We ran hybrid DFT (HSE06) on strontium orthogermanate (I4/mmm) and found that its electronic contribution to the dielectric constant is 3.59, its lowest zone-centre optical mode frequency is 128 cm⁻¹ and its highest phonon frequency at Γ with the non-analytical term correction is 689 cm⁻¹. We ran r2SCAN+rVV10 on the (111) BaBi₃ surface (Pm3̄m) and found that its electron work function is 3.4 eV. When the (11-1) surface of Nb2VC2 (C2/c) is calculated with DFT (r2SCAN), the electron work function is 3.6 eV. When the (110) surface of TaRu2 (Pnma) is calculated with r2SCAN+rVV10, the surface energy per unit area is 3.3 J m-2. We ran DFT (r2SCAN) on Bi₄Ir₆O₁₉ (I23) and found that its solar absorptance of a flat surface is 70 %, its light transmittance τv of a layer of thickness 10 nm under daylight illumination is 70 %, its plasmonic quality factor −ε1/ε2 at 633 nm is 0.00, its power reflection coefficient at 633 nm is 17 %, its mean imaginary relative permittivity ε″ due to interband transitions in the 800–2500 nm range is 13.4 and its mean absorption cross section per unit volume of a small sphere in water at wavelengths from 700 to 1350 nm is 10.4 μm² per μm³. When lautite (CuAsS) is calculated with Meep, on r2SCAN, the WGP extinction ratio at 365 nm is 28.7 dB and the wire-grid polarizer transmittance at 365 nm is 65 %. When the (001) LaAl surface (Cmcm) is calculated with r2SCAN+rVV10, the electron work function is 3.5 eV. We ran r2SCAN, with independent particles on Ca5B3N6 (Im-3m) and found that its extinction coefficient k of the film at 248 nm is 1.15 and its 248 nm refractive index (RI) of the film is 2.04.